Relaxed structures from a DFT study of C on Si's site near the interface of Al2O3 on 4H-SiC(0001)

They can include metastable forms and reference structures, such as a clean host or a free molecule. Learned potentials proposed many of the starting structures, and made any amorphous part.

A periodic cell (Al50C76H4O81Si74, charge -1, net moment 1 μB), relaxed in r2SCAN:
285
Lattice="11.0974 0 0 -0.4268 11.0892 0 0.2194 0.2714 24.2736" pbc="T T T"
C 8.158 0.788 0.123
C 10.306 3.07 0.227
C 7.296 3.74 0.219
C 4.265 4.427 0.179
C 6.466 6.648 0.226
C 0.418 8.197 0.205
C 5.565 9.619 0.18
C 0.038 0.083 0.289
C 5.156 1.508 0.318
C 3.411 7.502 0.282
C 8.658 8.906 0.261
C 2.57 10.466 0.287
C 2.195 2.326 0.379
C 1.273 5.225 0.377
C 9.44 5.971 0.429
Si 6.465 0.256 0.813
Si 8.585 2.512 0.804
Si 4.722 6.181 0.777
Si 6.872 8.393 0.799
Si 0.44 1.831 0.89
Si 5.591 3.26 0.856
Si 7.711 5.445 0.915
Si 1.684 7.005 0.871
Si 3.904 9.197 0.91
Si 0.852 9.89 0.885
Si 8.982 10.675 0.86
Si 3.474 1.062 0.989
Si 2.619 4.045 1.007
Si 9.893 7.691 0.996
Si 10.686 4.732 1.059
C 6.45 0.288 2.729
C 8.578 2.517 2.737
C 4.72 6.22 2.712
C 6.885 8.437 2.717
C 3.458 1.052 2.829
C 0.476 1.8 2.78
C 5.59 3.26 2.761
C 2.602 4.019 2.849
C 7.714 5.474 2.801
C 1.729 6.958 2.769
C 9.857 7.703 2.848
C 3.869 9.198 2.776
C 0.893 9.923 2.768
C 9.004 10.666 2.756
C 10.698 4.736 2.886
Si 1.741 0.553 3.424
Si 9.854 1.301 3.403
Si 6.873 2.011 3.392
Si 3.898 2.783 3.445
Si 8.976 4.234 3.446
Si 6.001 4.991 3.404
Si 3.029 5.757 3.423
Si 8.133 7.213 3.434
Si 5.165 7.948 3.378
Si 2.161 8.685 3.412
Si 10.281 9.439 3.424
Si 7.298 10.159 3.389
Si 4.328 10.899 3.431
Si 0.895 3.509 3.468
Si 0.04 6.476 3.468
C 1.751 0.555 5.308
C 9.863 1.309 5.299
C 6.868 2.004 5.313
C 3.893 2.776 5.321
C 0.901 3.514 5.34
C 8.986 4.253 5.329
C 6.008 4.992 5.297
C 3.031 5.745 5.311
C 0.035 6.473 5.337
C 8.124 7.236 5.337
C 5.158 7.956 5.279
C 2.157 8.682 5.278
C 10.283 9.443 5.303
C 7.305 10.168 5.282
C 4.315 10.895 5.308
Si 3.469 1.04 5.934
Si 0.477 1.785 5.945
Si 8.569 2.525 5.941
Si 5.606 3.26 5.936
Si 2.616 4.016 5.945
Si 7.709 5.504 5.943
Si 4.742 6.24 5.934
Si 9.85 7.72 5.941
Si 0.898 9.913 5.937
Si 9.009 10.672 5.928
Si 6.443 0.256 5.971
Si 10.705 4.747 5.955
Si 1.747 6.971 5.952
Si 6.834 8.487 5.977
Si 3.863 9.171 5.974
C 3.474 1.041 7.807
C 0.493 1.793 7.827
C 8.577 2.543 7.823
C 5.627 3.24 7.818
C 2.624 4.01 7.828
C 10.71 4.746 7.834
C 7.717 5.545 7.821
C 4.749 6.235 7.814
C 1.74 6.936 7.831
C 9.863 7.726 7.813
C 3.764 9.143 7.771
C 0.887 9.923 7.814
C 9.033 10.691 7.807
C 6.492 0.147 7.891
C 6.819 8.619 7.901
Si 8.169 0.797 8.448
Si 5.199 1.472 8.434
Si 2.215 2.278 8.446
Si 10.295 3.017 8.442
Si 4.343 4.503 8.441
Si 3.461 7.494 8.423
Si 0.482 8.192 8.447
Si 2.628 10.384 8.415
Si 10.74 11.149 8.439
Si 7.316 3.807 8.459
Si 1.33 5.232 8.46
Si 9.438 6.012 8.452
Si 6.428 6.804 8.469
Si 8.593 8.978 8.451
C 6.065 9.819 8.597
C 5.728 9.727 10.141
C 8.185 0.828 10.335
C 5.206 1.568 10.299
C 10.307 3.015 10.325
C 4.351 4.513 10.338
C 9.473 6.023 10.327
C 6.479 6.742 10.349
C 3.486 7.475 10.333
C 8.627 8.963 10.322
C 2.632 10.446 10.331
C 10.765 11.135 10.333
C 2.23 2.296 10.359
C 7.346 3.823 10.376
C 1.352 5.227 10.372
C 0.508 8.18 10.351
Si 3.984 9.227 10.805
Si 6.479 0.338 10.932
Si 3.519 1.069 10.944
Si 0.508 1.781 10.905
Si 8.595 2.539 10.896
Si 5.643 3.288 10.91
Si 2.649 4.021 10.939
Si 4.775 6.258 10.942
Si 9.037 10.679 10.909
Si 10.713 4.754 10.951
Si 7.792 5.575 11.031
Si 1.792 6.952 10.95
Si 9.886 7.743 10.966
Si 6.915 8.471 10.96
Si 0.953 9.892 10.958
H 0.539 1.74 12.383
H 4.728 6.213 12.436
O 4.039 9.374 12.449
O 10.588 4.682 12.539
O 6.297 0.441 12.584
O 3.685 1.161 12.634
O 8.483 2.474 12.567
O 5.64 3.217 12.588
O 2.797 4.018 12.63
O 1.839 6.879 12.627
O 9.746 7.91 12.628
O 6.92 8.357 12.567
O 0.913 9.671 12.617
O 9.092 10.743 12.551
O 7.98 5.747 12.666
Al 4.366 10.843 13.39
Al 4.063 2.913 13.534
Al 8.085 7.449 13.533
Al 6.929 2.335 13.712
Al 9.379 4.077 13.66
Al 1.884 8.411 13.726
Al 10.125 9.437 13.693
Al 9.592 1.045 13.753
Al 2.566 5.4 13.922
O 10.362 2.61 14.145
O 10.501 11.108 14.415
O 2.707 10.025 14.535
O 7.994 1.029 14.616
O 5.172 1.957 14.625
O 7.753 3.758 14.584
O 8.651 8.938 14.618
O 3.951 4.39 14.728
O 2.839 7.053 14.74
O 0.396 8.688 14.789
Al 1.125 11.029 14.829
O 2.06 1.649 14.893
O 1.285 4.532 14.97
Al 0.738 2.781 15.066
O 9.778 5.21 15.056
O 5.166 10.461 15.087
O 7.631 6.819 15.23
Al 7.963 5.132 15.706
Al 6.694 11.175 15.765
Al 0.149 5.475 15.977
Al 3.823 9.587 15.992
Al 4.736 1.374 16.219
Al 8.133 8.376 16.216
Al 4.445 4.386 16.415
Al 2.84 7.146 16.496
O 10.971 2.371 16.639
Al 0.358 8.596 16.62
O 0.598 10.642 16.589
O 0.974 6.868 16.659
O 6.227 4.372 16.758
O 4.539 7.986 16.793
O 2.315 8.862 16.836
O 6.39 1.365 16.888
O 7.35 10.005 16.9
O 3.47 11.095 16.958
O 4.044 2.763 17.125
O 9.685 8.447 17.155
O 8.878 5.052 17.316
O 3.257 5.522 17.274
Al 0.244 0.905 17.531
O 0.341 4.684 17.634
Al 6.845 2.934 17.679
Al 10.033 3.553 17.745
O 7.28 7.433 17.712
Al 1.945 10.429 17.815
O 8.525 2.602 18.067
Al 5.616 7.765 18.193
O 1.853 1.078 18.345
Al 1.868 5.167 18.41
Al 8.634 6.465 18.355
O 9.666 11.214 18.533
Al 3.269 2.111 18.572
O 0.57 9.047 18.609
Al 7.103 10.3 18.68
O 5.529 9.464 18.886
Al 9.888 9.066 18.981
O 10.611 2.624 19.246
O 2.365 3.548 19.199
O 2.693 9.984 19.324
Al 9.146 1.449 19.39
O 6.156 3.447 19.351
O 9.811 7.229 19.42
O 7.36 0.801 19.546
O 4.592 1.174 19.463
O 5.345 6.451 19.512
O 8.174 9.295 19.61
O 1.685 6.429 19.681
Al 4.299 10.455 19.672
O 8.122 5.501 19.764
Al 1.772 8.417 19.828
Al 6.462 5.106 19.941
Al 0.995 2.839 20.115
Al 5.911 2.038 20.449
O 3.367 8.125 20.609
Al 9.422 6.28 20.924
O 10.194 9.694 20.938
O 1.51 1.36 21.026
Al 4.417 6.888 21.063
O 9.605 1.146 21.193
O 0.668 4.179 21.191
Al 1.499 5.809 21.431
Al 8.505 9.182 21.41
O 4.503 10.321 21.434
Al 11.147 0.254 21.484
O 1.355 9.097 21.514
O 4.413 2.549 21.596
O 3.416 5.463 21.6
O 11.016 6.844 21.731
O 8.273 7.391 21.712
O 7.197 2.335 21.788
O 6.436 5.141 21.781
O 5.722 7.876 21.852
O 9.24 4.687 22.017
Al 3.013 9.329 22.048
O 7.257 10.357 21.965
Al 2.97 1.439 22.126
Al 8.253 0.939 22.386
Al 7.647 3.952 22.527
Al -0.012 8.518 22.534
Al 5.743 9.595 22.493
Al 3.933 4.059 22.623
Al 6.874 6.782 22.575
Al 10.834 4.2 22.743
O 2.744 10.959 23.029
O 0.376 0.371 23.136
O 3.51 8.034 23.123
O 9.357 9.151 23.114
O 2.593 2.817 23.172
O 1.218 5.254 23.219
H 5.353 1.773 23.498
H 9.708 6.29 23.616

A periodic cell (Al50C76H4O81Si74), relaxed in r2SCAN:
285
Lattice="11.0974 0 0 -0.4268 11.0892 0 0.2194 0.2714 24.2736" pbc="T T T"
C 8.168 0.787 0.123
C 10.315 3.07 0.227
C 7.304 3.737 0.217
C 4.272 4.426 0.178
C 6.474 6.645 0.224
C 0.426 8.196 0.213
C 5.574 9.617 0.179
C 0.048 0.079 0.296
C 5.164 1.506 0.316
C 3.418 7.502 0.284
C 8.667 8.903 0.261
C 2.578 10.465 0.288
C 2.203 2.325 0.377
C 1.281 5.227 0.383
C 9.449 5.97 0.432
Si 6.475 0.254 0.804
Si 8.594 2.511 0.797
Si 5.599 3.258 0.847
Si 4.729 6.178 0.768
Si 6.881 8.39 0.791
Si 0.448 1.83 0.886
Si 7.719 5.441 0.909
Si 1.692 7.007 0.877
Si 3.913 9.196 0.903
Si 0.864 9.885 0.89
Si 8.99 10.672 0.857
Si 3.481 1.062 0.984
Si 2.627 4.044 1.003
Si 9.901 7.689 0.995
Si 10.694 4.731 1.059
C 6.461 0.285 2.724
C 8.587 2.513 2.735
C 4.726 6.214 2.709
C 6.896 8.431 2.713
C 3.465 1.049 2.828
C 0.483 1.796 2.781
C 5.596 3.256 2.757
C 2.608 4.016 2.849
C 7.722 5.467 2.798
C 1.741 6.963 2.787
C 3.884 9.195 2.777
C 0.91 9.915 2.785
C 9.016 10.659 2.757
C 10.707 4.734 2.89
C 9.868 7.699 2.852
Si 1.748 0.55 3.422
Si 9.86 1.295 3.398
Si 6.881 2.009 3.379
Si 3.904 2.78 3.438
Si 8.984 4.228 3.441
Si 6.008 4.985 3.393
Si 3.037 5.751 3.42
Si 8.143 7.203 3.423
Si 5.178 7.939 3.359
Si 2.188 8.686 3.427
Si 10.293 9.433 3.425
Si 7.308 10.153 3.378
Si 4.337 10.901 3.414
Si 0.9 3.504 3.465
Si 0.05 6.473 3.471
C 1.754 0.551 5.309
C 9.864 1.297 5.298
C 6.87 2.001 5.302
C 3.894 2.77 5.319
C 0.903 3.505 5.34
C 8.993 4.241 5.329
C 6.012 4.983 5.292
C 3.035 5.736 5.312
C 0.048 6.472 5.347
C 8.135 7.22 5.328
C 5.171 7.938 5.267
C 2.205 8.687 5.332
C 10.3 9.435 5.311
C 7.308 10.155 5.276
C 4.322 10.899 5.298
Si 6.447 0.259 5.946
Si 3.465 1.041 5.927
Si 0.474 1.778 5.942
Si 8.569 2.512 5.936
Si 5.606 3.253 5.927
Si 2.614 4.005 5.942
Si 7.715 5.487 5.934
Si 4.744 6.219 5.924
Si 9.853 7.711 5.939
Si 6.844 8.462 5.948
Si 0.915 9.913 5.941
Si 9.011 10.66 5.92
Si 10.71 4.739 5.953
Si 1.762 6.964 5.954
Si 3.932 9.181 5.952
C 3.462 1.044 7.806
C 0.479 1.776 7.825
C 8.548 2.502 7.822
C 5.616 3.234 7.811
C 2.614 4.001 7.827
C 10.709 4.74 7.835
C 7.716 5.515 7.813
C 4.744 6.207 7.81
C 1.772 6.973 7.835
C 9.833 7.722 7.812
C 0.944 9.9 7.822
C 9.02 10.662 7.802
C 6.404 0.108 7.86
C 6.73 8.567 7.865
C 4.075 9.222 7.876
Si 8.12 0.745 8.446
Si 5.178 1.485 8.431
Si 10.273 2.994 8.446
Si 4.329 4.478 8.446
Si 8.531 8.962 8.444
C 5.594 9.655 8.431
Si 10.739 11.13 8.442
Si 2.192 2.274 8.454
Si 7.303 3.783 8.461
Si 1.335 5.232 8.466
Si 9.426 5.997 8.451
Si 6.424 6.751 8.46
Si 3.506 7.467 8.461
Si 0.467 8.187 8.459
Si 2.665 10.414 8.461
C 5.584 9.655 10.124
C 8.123 0.783 10.332
C 5.174 1.553 10.293
C 10.269 2.988 10.328
C 4.329 4.486 10.341
C 9.45 6.008 10.321
C 6.454 6.705 10.335
C 3.454 7.435 10.348
C 8.572 8.947 10.311
C 10.729 11.117 10.326
C 2.2 2.277 10.366
C 7.322 3.802 10.375
C 1.327 5.206 10.369
C 0.478 8.166 10.352
C 2.61 10.429 10.357
Si 6.399 0.263 10.899
Si 0.475 1.762 10.91
Si 8.549 2.504 10.902
Si 5.625 3.262 10.92
Si 10.685 4.733 10.944
Si 6.855 8.443 10.926
Si 3.899 9.167 10.887
Si 8.994 10.66 10.91
Si 3.496 1.063 10.967
Si 2.625 4.002 10.952
Si 7.774 5.555 11.033
Si 4.759 6.22 10.953
Si 1.75 6.922 10.965
Si 9.848 7.731 10.963
Si 0.911 9.884 10.957
H 0.504 1.716 12.386
H 4.725 6.188 12.445
O 6.178 0.222 12.523
O 10.579 4.688 12.53
O 6.87 8.348 12.536
O 3.829 9.24 12.54
O 9.072 10.747 12.544
O 3.656 1.148 12.647
O 8.435 2.45 12.567
O 5.622 3.189 12.593
O 2.778 4.011 12.634
O 1.822 6.869 12.631
O 9.719 7.921 12.616
O 0.893 9.685 12.605
O 7.966 5.75 12.661
Al 4.277 10.769 13.422
Al 8.057 7.476 13.527
Al 4.028 2.899 13.56
Al 9.56 1.065 13.742
Al 9.38 4.128 13.678
Al 1.96 8.459 13.689
Al 10.134 9.451 13.693
Al 6.919 2.42 13.777
Al 2.554 5.417 13.931
O 10.332 2.635 14.141
O 10.48 11.136 14.407
O 7.949 1.05 14.593
O 5.18 1.989 14.643
O 7.757 3.809 14.593
O 8.647 8.953 14.604
O 2.714 10.096 14.559
O 3.938 4.399 14.728
O 2.859 7.08 14.73
O 0.434 8.747 14.775
Al 1.102 11.054 14.845
O 2.046 1.681 14.871
O 1.268 4.554 14.964
Al 0.717 2.804 15.059
O 9.772 5.262 15.054
O 5.151 10.465 15.105
O 7.607 6.849 15.222
Al 7.952 5.175 15.726
Al 6.681 11.186 15.762
Al 0.145 5.502 15.984
Al 3.822 9.614 16.037
Al 4.743 1.392 16.235
Al 8.133 8.4 16.213
Al 4.444 4.404 16.416
Al 2.839 7.169 16.489
O 10.963 2.396 16.634
O 0.975 6.898 16.642
Al 0.364 8.623 16.606
O 0.591 10.679 16.599
O 6.232 4.392 16.756
O 4.533 8.008 16.81
O 2.311 8.89 16.836
O 6.399 1.382 16.893
O 7.354 10.024 16.895
O 3.468 11.125 16.989
O 4.049 2.784 17.131
O 9.691 8.47 17.144
O 8.886 5.079 17.317
O 3.254 5.541 17.268
Al 0.237 0.941 17.549
O 0.345 4.709 17.637
Al 6.848 2.953 17.687
O 7.285 7.45 17.709
Al 10.037 3.577 17.751
Al 1.929 10.45 17.835
O 8.529 2.63 18.079
Al 5.622 7.782 18.198
O 1.849 1.103 18.362
Al 1.877 5.178 18.414
Al 8.641 6.49 18.36
O 9.659 11.228 18.536
Al 3.276 2.124 18.576
O 0.575 9.073 18.609
Al 7.111 10.32 18.678
O 5.536 9.483 18.886
Al 9.893 9.09 18.977
O 10.627 2.627 19.237
O 2.375 3.564 19.204
O 2.694 10 19.334
Al 9.15 1.467 19.397
O 6.16 3.462 19.354
O 9.819 7.251 19.422
O 4.598 1.189 19.469
O 5.354 6.463 19.513
O 7.365 0.819 19.551
O 8.178 9.308 19.607
O 1.689 6.443 19.682
Al 4.303 10.47 19.673
O 8.132 5.516 19.764
Al 1.775 8.429 19.829
Al 6.472 5.119 19.941
Al 1.008 2.845 20.115
Al 5.921 2.047 20.449
O 3.372 8.134 20.609
Al 9.431 6.293 20.923
O 10.199 9.707 20.941
O 1.517 1.368 21.036
Al 4.421 6.895 21.058
O 9.617 1.163 21.2
O 0.677 4.186 21.192
Al 1.505 5.818 21.431
Al 8.513 9.19 21.405
O 4.508 10.331 21.436
Al 11.155 0.263 21.489
O 1.36 9.104 21.517
O 4.423 2.556 21.602
O 3.421 5.471 21.602
O 11.022 6.85 21.735
O 8.277 7.401 21.712
O 7.205 2.342 21.791
O 6.443 5.148 21.781
O 5.723 7.882 21.856
O 9.247 4.695 22.018
Al 3.02 9.333 22.046
O 7.266 10.364 21.967
Al 2.982 1.442 22.125
Al 8.261 0.946 22.382
Al 7.655 3.959 22.522
Al -0.006 8.526 22.534
Al 5.751 9.603 22.487
Al 3.939 4.064 22.617
Al 6.88 6.787 22.57
Al 10.841 4.206 22.74
O 2.753 10.962 23.036
O 0.389 0.352 23.143
O 3.507 8.039 23.128
O 9.365 9.15 23.117
O 2.6 2.819 23.174
O 1.224 5.263 23.225
H 5.359 1.772 23.495
H 9.719 6.29 23.618

A periodic cell (Al50C76H4O81Si74, charge +1, net moment 1 μB), relaxed in r2SCAN:
285
Lattice="11.0974 0 0 -0.4268 11.0892 0 0.2194 0.2714 24.2736" pbc="T T T"
C 8.163 0.789 0.122
C 10.31 3.071 0.228
C 7.3 3.739 0.218
C 4.269 4.427 0.179
C 6.469 6.647 0.224
C 0.422 8.198 0.206
C 5.57 9.619 0.179
C 0.044 0.083 0.289
C 5.161 1.509 0.316
C 3.414 7.503 0.286
C 8.662 8.907 0.259
C 2.575 10.467 0.287
C 2.2 2.327 0.376
C 1.277 5.225 0.377
C 9.444 5.971 0.431
Si 6.471 0.257 0.797
Si 8.589 2.513 0.794
Si 5.596 3.261 0.846
Si 4.726 6.179 0.765
Si 6.877 8.392 0.785
Si 8.987 10.677 0.849
Si 0.445 1.833 0.881
Si 7.715 5.444 0.906
Si 1.686 7.006 0.864
Si 3.909 9.199 0.901
Si 0.858 9.889 0.877
Si 3.478 1.064 0.982
Si 2.624 4.046 1
Si 9.897 7.692 0.987
Si 10.689 4.732 1.054
C 6.457 0.29 2.724
C 8.582 2.517 2.738
C 4.723 6.218 2.712
C 6.891 8.437 2.712
C 3.463 1.053 2.83
C 0.481 1.8 2.78
C 5.593 3.259 2.761
C 2.606 4.019 2.849
C 7.717 5.472 2.8
C 1.732 6.959 2.774
C 9.861 7.702 2.849
C 3.877 9.198 2.78
C 0.899 9.922 2.772
C 9.012 10.667 2.752
C 10.701 4.735 2.888
Si 1.745 0.554 3.414
Si 9.859 1.302 3.392
Si 6.878 2.012 3.377
Si 3.901 2.785 3.435
Si 8.979 4.234 3.438
Si 6.005 4.988 3.392
Si 3.032 5.755 3.412
Si 8.137 7.209 3.418
Si 5.175 7.943 3.353
Si 2.168 8.684 3.397
Si 10.286 9.438 3.411
Si 7.307 10.16 3.364
Si 4.336 10.905 3.408
Si 0.898 3.509 3.461
Si 0.042 6.474 3.459
C 1.754 0.555 5.308
C 9.866 1.309 5.298
C 6.869 2 5.313
C 3.894 2.776 5.321
C 0.902 3.514 5.34
C 8.986 4.251 5.33
C 6.009 4.988 5.296
C 3.032 5.743 5.31
C 0.035 6.472 5.339
C 8.124 7.234 5.335
C 5.168 7.949 5.274
C 2.162 8.68 5.29
C 10.289 9.441 5.302
C 7.315 10.167 5.267
C 4.322 10.9 5.305
Si 6.459 0.253 5.935
Si 3.466 1.047 5.921
Si 0.478 1.788 5.938
Si 8.57 2.523 5.929
Si 5.605 3.257 5.928
Si 2.614 4.013 5.94
Si 10.704 4.743 5.949
Si 7.708 5.498 5.934
Si 4.742 6.226 5.92
Si 1.745 6.961 5.939
Si 9.848 7.718 5.926
Si 6.845 8.491 5.936
Si 3.88 9.172 5.891
Si 0.899 9.919 5.924
Si 9.017 10.674 5.908
C 3.703 9.121 7.739
C 3.476 1.045 7.805
C 0.491 1.789 7.827
C 8.56 2.53 7.82
C 5.624 3.233 7.817
C 2.621 4.011 7.829
C 10.703 4.744 7.834
C 7.71 5.541 7.819
C 4.749 6.225 7.81
C 1.732 6.945 7.826
C 9.839 7.723 7.806
C 0.894 9.912 7.81
C 9.025 10.682 7.8
C 6.452 0.094 7.885
C 6.749 8.63 7.89
Si 10.289 3.011 8.449
Si 3.452 7.426 8.448
Si 2.595 10.435 8.446
Si 10.74 11.152 8.447
Si 8.185 0.799 8.457
Si 5.186 1.491 8.452
Si 2.207 2.287 8.455
Si 7.306 3.802 8.469
Si 4.337 4.487 8.451
Si 1.323 5.223 8.469
Si 9.428 6.003 8.456
Si 6.423 6.774 8.482
Si 0.466 8.19 8.457
Si 8.605 8.982 8.457
C 6.001 9.796 8.561
C 5.71 9.717 10.064
C 8.166 0.816 10.328
C 5.191 1.575 10.302
C 10.294 3.006 10.329
C 4.342 4.506 10.347
C 9.462 6.02 10.326
C 6.465 6.724 10.345
C 3.48 7.464 10.333
C 0.494 8.175 10.347
C 8.608 8.961 10.313
C 2.632 10.442 10.335
C 10.755 11.128 10.334
C 2.221 2.29 10.366
C 7.335 3.819 10.382
C 1.344 5.222 10.375
Si 3.95 9.205 10.827
Si 6.447 0.341 10.919
Si 0.497 1.778 10.918
Si 8.581 2.536 10.914
Si 5.637 3.289 10.936
Si 6.902 8.438 10.943
Si 9.023 10.676 10.925
Si 3.51 1.073 10.968
Si 2.639 4.015 10.96
Si 10.701 4.749 10.956
Si 7.787 5.569 11.042
Si 4.769 6.241 10.961
Si 1.769 6.944 10.967
Si 9.872 7.734 10.976
Si 0.936 9.88 10.972
H 0.53 1.732 12.391
H 4.729 6.22 12.45
O 4.047 9.338 12.44
O 6.268 0.339 12.543
O 10.572 4.692 12.539
O 6.897 8.378 12.542
O 3.682 1.142 12.64
O 8.463 2.46 12.571
O 5.629 3.203 12.603
O 2.79 4.011 12.641
O 1.828 6.886 12.627
O 9.728 7.923 12.624
O 0.918 9.658 12.611
O 9.075 10.747 12.554
O 7.949 5.78 12.661
Al 4.357 10.804 13.411
Al 8.057 7.47 13.544
Al 4.037 2.889 13.572
Al 9.403 4.093 13.701
Al 10.12 9.437 13.72
Al 9.585 1.05 13.765
Al 6.934 2.387 13.767
Al 1.867 8.399 13.755
Al 2.566 5.384 13.962
O 10.367 2.614 14.143
O 10.515 11.116 14.395
O 2.717 10.027 14.515
O 7.979 1.04 14.61
O 5.186 1.95 14.632
O 7.768 3.79 14.588
O 8.63 8.952 14.615
O 3.951 4.379 14.742
O 2.832 7.047 14.743
O 0.383 8.685 14.795
Al 1.139 11.056 14.841
O 2.082 1.679 14.858
O 1.276 4.537 14.979
Al 0.742 2.789 15.077
O 9.783 5.237 15.064
O 5.178 10.438 15.079
O 7.617 6.832 15.227
Al 7.955 5.154 15.733
Al 6.694 11.172 15.768
Al 0.147 5.486 16.003
Al 3.834 9.586 16.002
Al 4.749 1.389 16.239
Al 8.128 8.385 16.228
Al 4.456 4.396 16.433
Al 2.843 7.152 16.506
O 10.978 2.373 16.636
Al 0.36 8.601 16.636
O 0.607 10.67 16.584
O 0.981 6.876 16.671
O 6.246 4.376 16.754
O 4.538 7.988 16.797
O 2.315 8.874 16.817
O 6.404 1.37 16.889
O 7.354 10.01 16.903
O 3.476 11.102 16.943
O 4.057 2.774 17.137
O 9.686 8.454 17.151
O 8.892 5.063 17.322
O 3.263 5.527 17.277
Al 0.252 0.923 17.559
O 0.352 4.685 17.646
Al 6.858 2.937 17.692
O 7.285 7.434 17.711
Al 10.044 3.556 17.755
Al 1.952 10.44 17.812
O 8.539 2.608 18.076
Al 5.621 7.768 18.197
O 1.871 1.086 18.351
Al 1.879 5.17 18.421
Al 8.643 6.477 18.364
O 9.674 11.204 18.541
Al 3.282 2.122 18.587
O 0.575 9.058 18.599
Al 7.106 10.305 18.685
O 5.534 9.467 18.885
Al 9.891 9.083 18.983
O 10.638 2.601 19.233
O 2.379 3.555 19.211
O 2.705 9.978 19.311
Al 9.156 1.445 19.396
O 6.164 3.451 19.352
O 9.819 7.242 19.425
O 7.367 0.807 19.549
O 4.603 1.175 19.463
O 5.35 6.452 19.51
O 8.175 9.297 19.612
O 1.691 6.438 19.683
Al 4.304 10.457 19.673
O 8.13 5.508 19.769
Al 1.776 8.424 19.825
Al 6.47 5.11 19.942
Al 1.009 2.84 20.121
Al 5.923 2.037 20.448
O 3.367 8.128 20.617
Al 9.43 6.287 20.926
O 10.197 9.693 20.945
O 1.522 1.36 21.031
Al 4.42 6.888 21.054
O 9.618 1.15 21.197
O 0.671 4.183 21.189
Al 1.504 5.814 21.43
Al 8.507 9.184 21.408
O 4.503 10.327 21.436
Al 11.159 0.254 21.484
O 1.359 9.116 21.51
O 4.423 2.549 21.597
O 3.419 5.467 21.603
O 11.024 6.849 21.735
O 8.278 7.395 21.719
O 7.205 2.337 21.791
O 6.437 5.141 21.783
O 5.72 7.877 21.854
O 9.245 4.692 22.021
Al 3.017 9.331 22.046
O 7.261 10.36 21.968
Al 2.984 1.438 22.123
Al 8.26 0.941 22.378
Al 7.652 3.955 22.52
Al -0.011 8.528 22.521
Al 5.745 9.597 22.485
Al 3.942 4.061 22.613
Al 6.876 6.782 22.568
Al 10.838 4.2 22.737
O 2.754 10.961 23.039
O 0.389 0.367 23.139
O 3.508 8.043 23.133
O 9.361 9.156 23.118
O 2.604 2.816 23.175
O 1.221 5.253 23.223
H 5.354 1.777 23.496
H 9.714 6.288 23.616
